DFT results

## MoPt7 (I4/mmm)
GFN1-xTB (tight binding) results
remark: without LO-TO splitting
highest optical phonon frequency at Γ: 140 1/cm

## Ag3C (P6322)
PET-OMat-S (machine-learned potential) results
remark: without LO-TO splitting
highest optical phonon frequency at Γ: 467 1/cm